When Ca₃SbBO₃ [P6₃/mmc, No. 194] (temperature: 300, mass of: Ca, mass: 87.6) is calculated with Boltzmann equation in r²SCAN+rVV10, with Ca's mass set to 87.6, the orientation-averaged phonon thermal conductivity at 300 K from the Boltzmann transport equation using r²SCAN and a modified mass for one element is 2.54 W/m-K, the maximum directional κL at 300 K from the r2SCAN phonon Boltzmann transport equation with one element's mass modified is 2.85 W/m-K, the lattice thermal conductivity along the least conductive direction at 300 K (BTE, r2SCAN, one element's atomic mass modified) is 2.39 W/m-K, the ratio of maximum to minimum directional lattice thermal conductivity at 300 K from the Boltzmann transport equation with r2SCAN and an altered atomic mass for one element is 1.19, the isotopically pure average lattice thermal conductivity at 300 K (r2SCAN, BTE, one element's mass changed) is 2.60 W/m-K and the average frequency-normalised phonon broadening at 300 K from Boltzmann transport in r2SCAN with a modified mass for one element is 3.75 %.
When Hf₃P(120) [P4₂/n, No. 86] is calculated with r2SCAN meta-GGA, the E_vac − EF is 3.6 eV.
When MoBe [Cmcm, No. 63] is calculated with r2SCAN meta-GGA, the density ρ is 7.54 g/cm³, the energy above the lowest-energy combination of other phases is 25 meV/atom, the energy of cohesion is 4.94 eV atom⁻¹ and the density of states at the Fermi level is 0.17 per eV per atom.
When Li₇W₅O₁₆ [P1, No. 1] is calculated with r²SCAN+U with independent particles and r²SCAN+U's gap, the polarization anisotropy of the absorption onset is 0.24 eV, the high-frequency dielectric constant ε∞ in the independent-particle approximation is 5.08, the optical absorption coefficient α at 589 nm is 3.68 per μm and the photovoltaic efficiency limit for an absorber thickness of 30 nm is 6.0 %.
We ran r2SCAN meta-GGA on Pd₄AuB(31-2) [C2/m, No. 12] and found that its specific surface energy is 1.4 J/m2.
When BiPtSe [P2₁3, No. 198] (gap: HSE06) is calculated with an index that was given by hand (remark: with an index that was given by hand), the mask-induced best-focus difference between two pitches is 12.4 nm, the absorber thickness for OD = 3 at λ = 193 nm is 55 nm, the dense L/S contrast of the mask is 92.7 %, the film refractive index at 193 nm is 1.10 and the k_film(193 nm) is 2.05.
When BiSe₂ [C2/m, No. 12] is calculated with optB86b-vdW, the formation energy per atom is -0.3 eV atom⁻¹.
We ran r2SCAN meta-GGA on Y₃Cu₅(010) [Cmcm, No. 63] and found that its E_vac − EF is 2.9 eV.
When Nb₂VC₂ [C2/m, No. 12] is calculated with r2SCAN meta-GGA, the ρph(300 K) along the best-conducting direction (r2SCAN, SOC-corrected where applicable) is 21.25 uOhm cm.
When Nb₂PdTe₆ [C2/m, No. 12] is calculated with r²SCAN+rVV10, the plasma frequency along the a axis is 0.81 eV, the plasma frequency along the b axis is 2.88 eV, the plasma frequency along the c axis is 1.20 eV and the ħω_p (largest principal component) is 2.88 eV.
We ran r2SCAN meta-GGA on Zr₄NiGe [I422, No. 97] and found that its atomic volume is 19 Å³/atom.
When BiTaO₄ [P-1, No. 2] is calculated with Boltzmann equation in r²SCAN, the fraction of the phonon thermal conductivity carried by interband tunneling at 300 K (r2SCAN BTE) is 31.28 %, the ratio of κL in the most conductive direction to that in the least conductive at 300 K (Boltzmann transport, r²SCAN) is 1.34, the minimum over directions of the lattice thermal conductivity κl at 300 K from r2SCAN Boltzmann transport is 1.79 W/m-K, the average frequency-normalised phonon linewidth at 300 K (Boltzmann transport, r2SCAN) is 4.00 % and the mean phonon thermal conductivity at 300 K calculated with the r2SCAN functional is 2.07 W/m-K.